bulk AlSb (F-43m) in which Se substitutes for 6.25% of the Sb (N_Se = 1.1×10²¹ cm⁻³) (periodic array of neutral dopants, at the undoped r2SCAN+rVV10 lattice, no spin-orbit coupling) was studied in r²SCAN (remark: not checked against measurements), where its CBM-referenced L-valley energy of the dopant-free host equals 0.229 eV, its shift of the L-point conduction band valley relative to EC after doping equals -0.016 eV, its Γ-valley energy relative to the conduction band minimum in the undoped host equals 0.626 eV and its doping-induced shift of the Γ valley relative to the conduction band edge equals -0.152 eV.
Within TASK on r2SCAN geometries, bulk ZnTe (F-43m) in which As substitutes for 6.25% of the Te (N_As = 1.1×10²¹ cm⁻³) (periodic array of neutral dopants, at the undoped r2SCAN+rVV10 lattice, no spin-orbit coupling) (remark: not checked against measurements) is found to have a CBM-referenced L-valley energy of the dopant-free host of 0.263 eV and a shift of the L-point conduction band valley relative to EC after doping of 0.041 eV.
bulk ZnTe (F-43m) in which Li substitutes for 6.25% of the Zn (N_Li = 1.1×10²¹ cm⁻³) (periodic array of neutral dopants, at the undoped r2SCAN+rVV10 lattice, no spin-orbit coupling) was studied in TASK on r2SCAN geometries (remark: not checked against measurements), where its CBM-referenced L-valley energy of the dopant-free host equals 0.263 eV and its shift of the L-point conduction band valley relative to EC after doping equals -0.037 eV.
Within r²SCAN, GaAs (F-43m) with Al on 1.56% of the Ga sites (3.4×10²⁰ cm⁻³) (periodic array of neutral dopants, at the undoped r2SCAN lattice, no spin-orbit coupling) (remark: not checked against measurements) is found to have a CBM-referenced L-valley energy of the dopant-free host of 0.410 eV and a shift of the L-point conduction band valley relative to EC after doping of -0.008 eV.
bulk SiGe (F-43m) in which Cd substitutes for 6.25% of the Si (N_Cd = 1.5×10²¹ cm⁻³) (ordered alloy, periodic array of neutral dopants, at the undoped r2SCAN lattice, no spin-orbit coupling) was studied in r²SCAN (remark: not checked against measurements), where its CBM-referenced L-valley energy of the dopant-free host equals 0.421 eV.
Within r²SCAN, AlSb (F-43m) with Be on 1.56% of the Al sites (2.7×10²⁰ cm⁻³) (periodic array of neutral dopants, at the undoped r2SCAN+rVV10 lattice, no spin-orbit coupling) (remark: not checked against measurements) is found to have a CBM-referenced L-valley energy of the dopant-free host of 0.229 eV, a shift of the L-point conduction band valley relative to EC after doping of -0.005 eV, a Γ-valley energy relative to the conduction band minimum in the undoped host of 0.626 eV and a doping-induced shift of the Γ valley relative to the conduction band edge of -0.005 eV.
GaP (space group F-43m) doped with 7.7×10²⁰ cm⁻³ Zn occupying 3.12% of the Ga sublattice (periodic array of neutral dopants, at the undoped r2SCAN lattice, no spin-orbit coupling) was studied in LAK on r2SCAN geometries (remark: not checked against measurements), where its CBM-referenced L-valley energy of the dopant-free host equals 0.230 eV, its shift of the L-point conduction band valley relative to EC after doping equals -0.007 eV, its Γ-valley energy relative to the conduction band minimum in the undoped host equals 0.665 eV and its doping-induced shift of the Γ valley relative to the conduction band edge equals 0.009 eV.
ZnTe (space group F-43m) doped with 2.8×10²⁰ cm⁻³ N occupying 1.56% of the Te sublattice (periodic array of neutral dopants, at the undoped r2SCAN+rVV10 lattice, no spin-orbit coupling) was studied in LAK on r2SCAN geometries (remark: not checked against measurements), where its CBM-referenced L-valley energy of the dopant-free host equals 0.255 eV.
Within LAK on r2SCAN geometries, bulk GaAs (F-43m) in which Y substitutes for 6.25% of the Ga (N_Y = 1.4×10²¹ cm⁻³) (periodic array of neutral dopants, at the undoped r2SCAN lattice, no spin-orbit coupling) (remark: not checked against measurements) is found to have a CBM-referenced L-valley energy of the dopant-free host of 0.276 eV and a shift of the L-point conduction band valley relative to EC after doping of -0.060 eV.
Within HSE06 on r2SCAN geometries, ZnTe (space group F-43m) doped with 5.6×10²⁰ cm⁻³ I occupying 3.12% of the Te sublattice (periodic array of neutral dopants, at the undoped r2SCAN+rVV10 lattice, no spin-orbit coupling) (remark: not checked against measurements) is found to have a CBM-referenced L-valley energy of the dopant-free host of 0.396 eV and a shift of the L-point conduction band valley relative to EC after doping of 0.012 eV.
Within TASK on r2SCAN geometries, SiGe (space group F-43m) doped with 7.3×10²⁰ cm⁻³ Mn occupying 3.12% of the Ge sublattice (ordered alloy, periodic array of neutral dopants, at the undoped r2SCAN lattice, no spin-orbit coupling) (remark: not checked against measurements; its carriers are neither clearly free nor bound) is found to have a CBM-referenced L-valley energy of the dopant-free host of 0.541 eV and a shift of the L-point conduction band valley relative to EC after doping of 0.054 eV.